Computed values

EAM (force field) predicts that CoPdCu [Imm2] has a lowest ω_opt(Γ) (< 0 if imaginary) of 129.4 1/cm.

HSE06 gives Co10VTa5 [Immm, no. 71] ((001) plane strained biaxially by +3%) a calculated electronic band gap of 0.00 eV.

vdW-DF-cx gives IrLa2Ba [R-3m, no. 166] ((0001) plane strained biaxially by +1%) a density of states N(E) averaged over approximately EF ± 0.2 eV of 0.932 states/eV per atom, a strain energy of 1.512 meV per atom and an average in-plane stress (tensile positive) of 0.604 GPa.

HSE06 predicts that Al4Pt3Ru [P4/mmm, no. 123] has a single-crystal elastic constant C33 of 270.6 GPa, a single-crystal elastic constant C44 of 95.46 GPa, a Poisson's ratio (Voigt–Reuss–Hill average) of 0.317, a speed of sound (longitudinal, polycrystalline) of 5.282 km/s, a polycrystalline transverse sound velocity of 2.733 km/s and a ΘD (elastic) of 378.3 K.

rev-vdW-DF2 gives SnGe5N8 [F-43m, no. 216] (in the unit cell of SnSi5N8) an electron band mass of 0.41 m_e.

HSE06 predicts that MoTiW2Te8 [Pmm2, no. 25] has a calculated electronic band gap of 0.00 eV.

LDA gives CI5NS2 [P-1, no. 2] (remark: doubtful) a harmonic mean of the directional hole effective masses of 4.456 m_e.

PBEsol predicts that V2Ca3O7 [I4/mmm, no. 139] (remark: doubtful) has a V/N of 11.2 Å^3/atom.

LDA gives CuAlF4 [P-43m] (remark: without LO-TO splitting) a highest optical phonon frequency at Γ of 790 1/cm.

MACE-MPA-0 (machine-learned potential) gives Al3Cu4PtRu2 [P3m1, no. 156] a lowest ω_opt(Γ) (< 0 if imaginary) of 55.52 1/cm.

r2SCAN gives Ga2PAs [Cm, no. 8] ((010) plane strained biaxially by +2%) a lowest ω_opt(Γ) (< 0 if imaginary) of 71.81 1/cm.

HSE12s gives Na2OsCl6 [R-3] a magnetization M of 0.22 Bohr magnetons per atom.